Calculations on Cd<sub>2</sub>Zn<sub>2</sub>TeS<sub>3</sub> (space group Cm, No. 8) with r²SCAN yield an average distance from the Cd site to its 4 nearest neighbors of 2.608 Å. With PBEsol, we obtain for Al<sub>2</sub>S<sub>3</sub> (aluminium sulphide) (space group Imm2, No. 44) a theoretical band gap of 1.8 eV. When Al2S3 (wurtzite) is measured, the band gap is 4.1 eV (298 K). Calculations on SrLaPd<sub>2</sub>P<sub>2</sub> (space group P-3m1, No. 164) with r²SCAN yield an average volume per atom of 22 Å³ per atom. Calculations on Ti<sub>4</sub>CAs<sub>2</sub>N (space group P-3m1, No. 164) (lattice fixed to that of Ti<sub>4</sub>CSb<sub>2</sub>N) with PBEsol yield a theoretical band gap of 0.0 eV. Calculations on Ni2In-type calcium dihydride (P63/mmc starting geometry) with SCAN+rVV10 yield a relative energy vs. the Pnma polymorph of 57.58 meV/atom. With optPBE-vdW, we obtain for Zr<sub>2</sub>Ir (space group I4/mmm, No. 139) an average volume per atom of 20 Å³ per atom. With WC, we obtain for SnSi<sub>5</sub> (space group I-4m2, No. 119) (1.5 GPa) a theoretical band gap of 0.2 eV. Calculations on Ca<sub>2</sub>ZnSn (space group P4/mmm, No. 123) with LDA yield an E<sub>form</sub> of -0.5 eV per atom. Calculations on LaNiSi2 (space group R3m) (on the lattice of SrNiSi2) with PBEsol+DMFT yield a largest long-lived d-shell local moment in the paramagnetic state of 0.029 μB, a maximum instantaneous local moment of a d shell of 0.969 μB and a quasi-particle mass in units of the bare band mass of 1.032. With r2SCAN+D3(BJ), we obtain for TeAsCl (space group P6<sub>3</sub>mc, No. 186) (uniaxially strained by -2.4% along [1-100]) (remark: without LO-TO splitting) a highest phonon wavenumber at q = 0 (without LO–TO splitting) of 267 cm⁻¹. With r²SCAN, we obtain for GeO<sub>2</sub> (germanium oxide) (space group Pna2<sub>1</sub>, No. 33) a min. optical phonon freq. at Γ (imag. as negative) of 87.64 cm⁻¹. With optPBE-vdW, we obtain for HfAuAgZn (space group Imm2) an average volume per atom of 18 Å³ per atom.